Q: What does a collision-limit estimate on ωB97M(2)//PBE0-D3(BJ) give for the gas-phase reaction SiH2(NHtBu)2 → SiH(NHtBu)2 + H (remark: not checked against measurements)?
A: The upper bound on log10(k∞/s⁻¹) at 200 °C is -26.5, the upper bound on log10(k∞/s⁻¹) at 300 °C is -18.9 and the upper bound on log10(k∞/s⁻¹) at 400 °C is -13.6.

Task: estimate the a collision-limit estimate on CCSD(T)//PBE0-D3(BJ) result for the gas-phase reaction HfCpCl3 → HfCpCl2 + Cl (remark: not checked against measurements).
Answer: upper bound on log10(k∞/s⁻¹) at 200 °C -35.6, upper bound on log10(k∞/s⁻¹) at 300 °C -26.3 and upper bound on log10(k∞/s⁻¹) at 400 °C -19.8

Task: estimate the a collision-limit estimate on ωB97M(2)//PBE0-D3(BJ) result for the gas-phase reaction AlCl(OiPr)2 → AlCl(OiPr) + OiPr (remark: not checked against measurements).
Answer: upper bound on log10(k∞/s⁻¹) at 200 °C -32.8, upper bound on log10(k∞/s⁻¹) at 300 °C -23.5 and upper bound on log10(k∞/s⁻¹) at 400 °C -17.0

Q: What does a collision-limit estimate on CCSD(T)//PBE0-D3(BJ) give for the gas-phase reaction SbMe2(OSiMe3) → SbMe2 + OSiMe3 (remark: not checked against measurements)?
A: The upper bound on log10(k∞/s⁻¹) at 200 °C is -21.6, the upper bound on log10(k∞/s⁻¹) at 300 °C is -14.5 and the upper bound on log10(k∞/s⁻¹) at 400 °C is -9.5.

Task: estimate the a collision-limit estimate on PBE0-D3(BJ) result for the gas-phase reaction B(SiH3)Cl2 → BCl2 + SiH3 (remark: not checked against measurements).
Answer: upper bound on log10(k∞/s⁻¹) at 200 °C -20.6, upper bound on log10(k∞/s⁻¹) at 300 °C -14.0 and upper bound on log10(k∞/s⁻¹) at 400 °C -9.3

Task: estimate the a collision-limit estimate on r²SCAN-D4//PBE0-D3(BJ) result for the gas-phase reaction PPh3 → PPh2 + Ph (remark: not checked against measurements).
Answer: upper bound on log10(k∞/s⁻¹) at 200 °C -13.1, upper bound on log10(k∞/s⁻¹) at 300 °C -7.2 and upper bound on log10(k∞/s⁻¹) at 400 °C -3.1

Q: What does a collision-limit estimate on ωB97M(2)//PBE0-D3(BJ) give for the gas-phase reaction Mn(dmamp)2 → Mn(dmamp) + dmamp (dmamp: 1-dimethylamino-2-methyl-2-propoxo) (remark: not checked against measurements; the functionals disagree widely)?
A: The upper bound on log10(k∞/s⁻¹) at 200 °C is -26.0, the upper bound on log10(k∞/s⁻¹) at 300 °C is -17.7 and the upper bound on log10(k∞/s⁻¹) at 400 °C is -11.8.

Q: What does a collision-limit estimate on ωB97M-V//PBE0-D3(BJ) give for the gas-phase reaction GaCl2(NMe2) → GaCl(NMe2) + Cl (remark: not checked against measurements)?
A: The upper bound on log10(k∞/s⁻¹) at 200 °C is -29.5, the upper bound on log10(k∞/s⁻¹) at 300 °C is -21.4 and the upper bound on log10(k∞/s⁻¹) at 400 °C is -15.6.

Q: What does a collision-limit estimate on r²SCAN-D4//PBE0-D3(BJ) give for the gas-phase reaction SiCl(OH)3 → Si(OH)3 + Cl (remark: not checked against measurements)?
A: The upper bound on log10(k∞/s⁻¹) at 200 °C is -36.1, the upper bound on log10(k∞/s⁻¹) at 300 °C is -26.8 and the upper bound on log10(k∞/s⁻¹) at 400 °C is -20.3.

Task: estimate the a collision-limit estimate on PBE0-D3(BJ) result for the gas-phase reaction SbH2Et → SbH2 + Et (remark: not checked against measurements).
Answer: upper bound on log10(k∞/s⁻¹) at 200 °C -5.1, upper bound on log10(k∞/s⁻¹) at 300 °C -1.0 and upper bound on log10(k∞/s⁻¹) at 400 °C 2.0

Q: What does a collision-limit estimate on r²SCAN-D4//PBE0-D3(BJ) give for the gas-phase reaction Pt(C5Me5)2 → Pt(C5Me5) + C5Me5 (remark: not checked against measurements)?
A: The upper bound on log10(k∞/s⁻¹) at 200 °C is -11.1, the upper bound on log10(k∞/s⁻¹) at 300 °C is -5.4 and the upper bound on log10(k∞/s⁻¹) at 400 °C is -1.3.

Task: estimate the a collision-limit estimate on CCSD(T)//PBE0-D3(BJ) result for the gas-phase reaction SbCl2(hmds) → SbCl2 + hmds (hmds: bis(trimethylsilyl)amido) (remark: not checked against measurements).
Answer: upper bound on log10(k∞/s⁻¹) at 200 °C -13.6, upper bound on log10(k∞/s⁻¹) at 300 °C -7.6 and upper bound on log10(k∞/s⁻¹) at 400 °C -3.4

Task: estimate the a collision-limit estimate on CCSD(T)//PBE0-D3(BJ) result for the gas-phase reaction LaI3 → LaI2 + I (remark: not checked against measurements).
Answer: upper bound on log10(k∞/s⁻¹) at 200 °C -24.6, upper bound on log10(k∞/s⁻¹) at 300 °C -17.4 and upper bound on log10(k∞/s⁻¹) at 400 °C -12.3

Task: estimate the a collision-limit estimate on ωB97M-V//PBE0-D3(BJ) result for the gas-phase reaction AuMe(PEt3) → AuMe + PEt3 (remark: not checked against measurements).
Answer: upper bound on log10(k∞/s⁻¹) at 200 °C -4.1, upper bound on log10(k∞/s⁻¹) at 300 °C -0.3 and upper bound on log10(k∞/s⁻¹) at 400 °C 2.4

Q: What does a collision-limit estimate on ωB97M(2)//PBE0-D3(BJ) give for the gas-phase reaction Cd(OH) → Cd + OH (remark: not checked against measurements)?
A: The upper bound on log10(k∞/s⁻¹) at 200 °C is -0.9, the upper bound on log10(k∞/s⁻¹) at 300 °C is 1.8 and the upper bound on log10(k∞/s⁻¹) at 400 °C is 3.7.

Q: What does a collision-limit estimate on PBE0-D3(BJ) give for the gas-phase reaction SnMe3(SH) → SnMe3 + SH (remark: not checked against measurements)?
A: The upper bound on log10(k∞/s⁻¹) at 200 °C is -18.3, the upper bound on log10(k∞/s⁻¹) at 300 °C is -12.1 and the upper bound on log10(k∞/s⁻¹) at 400 °C is -7.7.

Q: What does a collision-limit estimate on PBE0-D3(BJ) give for the gas-phase reaction NbCl4(NiPr2) → NbCl4 + NiPr2 (remark: not checked against measurements)?
A: The upper bound on log10(k∞/s⁻¹) at 200 °C is -5.9, the upper bound on log10(k∞/s⁻¹) at 300 °C is -1.3 and the upper bound on log10(k∞/s⁻¹) at 400 °C is 1.8.

Task: estimate the a collision-limit estimate on r²SCAN-D4//PBE0-D3(BJ) result for the gas-phase reaction IrCp(chd) → Ir(chd) + Cp (chd: 1,3-cyclohexadiene) (remark: not checked against measurements).
Answer: upper bound on log10(k∞/s⁻¹) at 200 °C -33.6, upper bound on log10(k∞/s⁻¹) at 300 °C -24.0 and upper bound on log10(k∞/s⁻¹) at 400 °C -17.3

Task: estimate the a collision-limit estimate on ωB97M(2)//PBE0-D3(BJ) result for the gas-phase reaction YCp2(OtBu) → YCp2 + OtBu (remark: not checked against measurements).
Answer: upper bound on log10(k∞/s⁻¹) at 200 °C -34.9, upper bound on log10(k∞/s⁻¹) at 300 °C -25.4 and upper bound on log10(k∞/s⁻¹) at 400 °C -18.7

Task: estimate the a collision-limit estimate on PBE0-D3(BJ) result for the gas-phase reaction SnMe2(OH)2 → SnMe(OH)2 + Me (remark: not checked against measurements).
Answer: upper bound on log10(k∞/s⁻¹) at 200 °C -11.9, upper bound on log10(k∞/s⁻¹) at 300 °C -6.6 and upper bound on log10(k∞/s⁻¹) at 400 °C -2.9

Q: What does a collision-limit estimate on PBE0-D3(BJ) give for the gas-phase reaction SF2 → SF + F (remark: not checked against measurements)?
A: The upper bound on log10(k∞/s⁻¹) at 200 °C is -23.6, the upper bound on log10(k∞/s⁻¹) at 300 °C is -16.6 and the upper bound on log10(k∞/s⁻¹) at 400 °C is -11.7.

Q: What does a collision-limit estimate on ωB97M-V//PBE0-D3(BJ) give for the gas-phase reaction [V(NHMe)4]2 → 2 V(NHMe)4 (remark: not checked against measurements; spin-contaminated; a ground state's spin is unsure; at the collision or kT/h limit)?
A: The upper bound on log10(k∞/s⁻¹) at 200 °C is 13.0.

Q: What does a collision-limit estimate on ωB97M-V//PBE0-D3(BJ) give for the gas-phase reaction SiH3F → SiH3 + F (remark: not checked against measurements)?
A: The upper bound on log10(k∞/s⁻¹) at 200 °C is -52.0, the upper bound on log10(k∞/s⁻¹) at 300 °C is -39.9 and the upper bound on log10(k∞/s⁻¹) at 400 °C is -31.4.

Task: estimate the a collision-limit estimate on ωB97M(2)//PBE0-D3(BJ) result for the gas-phase reaction Co(acnac)2 → Co(acnac) + acnac (acnac: 4-methylamino-3-penten-2-onato) (remark: not checked against measurements; a ground state's spin is unsure).
Answer: upper bound on log10(k∞/s⁻¹) at 200 °C -24.9, upper bound on log10(k∞/s⁻¹) at 300 °C -16.9 and upper bound on log10(k∞/s⁻¹) at 400 °C -11.3